| Formula | Space group | Case | Functional | Remark | Result |
|---|---|---|---|---|---|
| monoclinic SnGe2SiO8 | C2, monoclinic | - | SevenNet-0 (machine-learned potential) | - | average volume per atom 16.4 Å3/atom |
| Sb2SeTe2 | - | atomically thin sheet, -1.5% in-plane biaxial strain | LAK | doubtful | valence band maximum below the vacuum level 4.64 eV |
| CoAg3 | P-6m2 | +2% biaxial strain in the (0001) plane, other dimensions held | RPBE | - | computed Eg 0.00 eV |
| monoclinic GeSSe | Pc, monoclinic | - | PET-OMat-S+D3(BJ) (machine-learned potential) | - | Hill shear modulus 17.21 GPa; VRH-averaged elastic modulus E 41.31 GPa; frequency of the highest optical mode at Γ in the computed cell 377.4 cm-1; ΔE relative to the I212121 configuration 1.926 meV per atom |
| monoclinic Si5GeN8 | Pm, monoclinic | biaxial ε∥ = -3%, (001) plane | r²SCAN | - | longest Ge–X distance (X = first-shell neighbor) 1.812 Å; strain component in the direction normal to (001) 2.136 % |
| PtCoO2 delafossite | - | - | GGA-PBEsol | doubtful | DOS within ~0.2 eV of EF 0.196 states/eV per atom |
| tetragonal LiBiTi2O6 (lithium bismuth titanium oxide) | P4/mmm, tetragonal | - | revPBE | - | computed min. direct gap 2.324 eV |
| rhombohedral InGaAl2O6 (indium gallium aluminum oxide) | R3, rhombohedral | -2% [0001] uniaxial strain | r²SCAN | - | E(ε) − E(0) 3.820 meV per atom; tension-positive uniaxial stress -6.253 GPa |